First-principles data

Ge<sub>N</sub> (site 3 of 5) in monoclinic Y<sub>2</sub>Sc<sub>3</sub>In<sub>3</sub>N<sub>8</sub> in C2/m (sublattice concentration 1/16) was studied in TASK, where its theoretical largest gap near E<sub>F</sub> equals 0.256 eV and its theoretical energy of the lowest unoccupied state relative to the highest occupied state equals 0.256 eV. Experimentally, HfSiO4 (amorphous) has a band gap of 6.0 eV. Within r2SCAN0, zircon-type HfSiO<sub>4</sub> is found to have a theoretical largest gap near E<sub>F</sub> of 8.382 eV and a theoretical energy of the lowest unoccupied state relative to the highest occupied state of 8.382 eV. trigonal BaSrAg<sub>2</sub>Sb<sub>2</sub> in P-3m1 was studied in PBEsol0, where its theoretical largest gap near E<sub>F</sub> equals 1.075 eV and its theoretical energy of the lowest unoccupied state relative to the highest occupied state equals 1.075 eV. A neutral Tl-on-Fr antisite in Fr2NaTlCl6 in Fm-3m (40-atom cell) was studied in r²SCAN, where its theoretical largest gap near E<sub>F</sub> equals 2.415 eV and its theoretical energy of the lowest unoccupied state relative to the highest occupied state equals 2.287 eV.